Calculations on neutral V_{La} in LaYGa₂ (space group P4/mmm, No. 123) (32-site supercell) with hybrid DFT (HSE06) yield a density of states within about 0.4 eV of the Fermi level of 0.418 states/eV per atom. Calculations on Te_{S} (6-fold site) in Nb₃S₄ (space group P6₃/m, No. 176) (on 1 of 16 sublattice sites) with r²SCAN+D3(BJ)-ATM yield a density of states within about 0.4 eV of the Fermi level of 0.413 states/eV per atom. Calculations on a neutral Fe vacancy in Nb6FeRh (space group Pm-3) (32-atom cell) with DFT (r2SCAN) yield a density of states within about 0.4 eV of the Fermi level of 0.867 states/eV per atom. Calculations on neutral Mn_{Te} (next to 2 Mn and 1 Ti) in a sheet of Ti₂MnTe₆ (27-site supercell) with DFT (r2SCAN) yield a density of states within about 0.4 eV of the Fermi level of 0.474 states/eV per atom, a spin polarisation near the Fermi level of -15.94 %, a net spin moment of the cell of 12.43 μB and a largest spin moment on one atom of 3.766 μB. With r²SCAN+D3(BJ), we obtain for Sc₅Pd₄Si₆ (space group Immm, No. 71) a density of states within about 0.4 eV of the Fermi level of 0.289 states/eV per atom. Calculations on N_{C} (site 6 of 6) in Ta₂NbSi₃C₆ (space group P3m1, No. 156) (on 1 of 24 sublattice sites) with rev-vdW-DF2 yield a density of states within about 0.4 eV of the Fermi level of 0.175 states/eV per atom. Calculations on FeCo₂Si₂ (space group Pmma, No. 51) with DFT (PBEsol) yield a density of states within about 0.4 eV of the Fermi level of 0.768 states/eV per atom, a spin polarisation near the Fermi level of -31.12 % and a largest spin moment on one atom of 1.986 μB. With rMS-RPBEl, we obtain for neutral Liᵢ in UOSe (space group P4/nmm, No. 129) (24-site supercell) a density of states within about 0.4 eV of the Fermi level of 1.172 states/eV per atom, a spin polarisation near the Fermi level of 97.50 %, a net spin moment of the cell of 17 μB and a largest spin moment on one atom of 2.149 μB. Calculations on neutral V_{Ag} (site 4 of 5) in Ag₁₂InSn₃ (space group P4/mmm, No. 123) (32-site supercell) with DFT (PBEsol) yield a density of states within about 0.4 eV of the Fermi level of 0.329 states/eV per atom. Calculations on neutral V_{Ga} (next to 1 Au, 6 Ga and 7 Ru) in Ru₅AuGa₆ (space group Immm, No. 71) (24-site supercell) with HISS yield a density of states within about 0.4 eV of the Fermi level of 0.339 states/eV per atom. Calculations on neutral Ag_{Al} (site 2 of 3) in Ba₂Ag₃Al₄Sn (space group P4̄m2, No. 115) (30-site supercell) with hybrid DFT (HSE06) yield a density of states within about 0.4 eV of the Fermi level of 0.450 states/eV per atom. With DFT (PBEsol), we obtain for Ta_{Zr} (site 3 of 3) in ordered Hf₀.₃₇₅Zr₀.₆₂₅N (space group R3̄m, No. 166) (on 1 of 10 sublattice sites) a density of states within about 0.4 eV of the Fermi level of 0.308 states/eV per atom. With optB88-vdW, we obtain for Nb₃AgHg (space group Fmm2, No. 42) a density of states within about 0.4 eV of the Fermi level of 0.625 states/eV per atom. Calculations on Sn_{Al} (7-fold site) in Sr₃Au₂Al₇ (space group C2/m, No. 12) (on 1 of 21 sublattice sites) with HSEsol yield a density of states within about 0.4 eV of the Fermi level of 0.343 states/eV per atom. With hybrid DFT (HSE06), we obtain for neutral Zn_{Pt} in SrPtCuZn (space group R3m, No. 160) (32-site supercell) a density of states within about 0.4 eV of the Fermi level of 0.328 states/eV per atom. With HISS, we obtain for a neutral Te vacancy in LaYSbTe (space group R3m) (28-atom cell) a density of states within about 0.4 eV of the Fermi level of 0.366 states/eV per atom.